DFT results

Pb3 Sr1 (R3̄m, rhombohedral)
functional: WC
density of states within about 0.4 eV of the Fermi level: 0.504 states/eV per atom

Co4 Mo1 Nb5 Ni2 (Imm2, orthorhombic)
functional: PET-OMat-S (machine-learned potential)
formation energy: -0.04 eV/atom

Cu3 Mg5 (Cmmm, orthorhombic)
functional: BEEF-vdW
remark: doubtful: it includes the strain energy of another functional's geometry
formation energy: -0.05 eV/atom

Ga3 Ti4 V1 (I4/mmm, tetragonal)
functional: HSE06
computed band gap: 0.00 eV

Ag1 F6 K1 Pt1 (P312, trigonal)
functional: HSE06
computed band gap: 3.96 eV

MoIr3Co2 (P-6m2), on the lattice of MoCu3Co2
functional: PBEsol+SOC
magnetic moment: 0.54 μB/atom

delta-AuSn (P63/mmc), +2% biaxial strain in the (0001) plane, other dimensions held
functional: HSE06
computed band gap: 0.00 eV
expt.: unstrained AuSn (B8_1, P63/mmc): band gap = 0 eV (a metal, no gap)

Cr1 Mn1 P2 (P6₃/mmc, hexagonal), cell parameters taken from MnWP₂
functional: PBEsol
elastic constant C13: 74.81 GPa
elastic constant C33: 195.8 GPa
elastic constant C44: 139.6 GPa
largest spin moment on one atom: 1.902 μB
Poisson's ratio (Hill average): 0.174
longitudinal speed of sound in a polycrystal: 6.429 km/s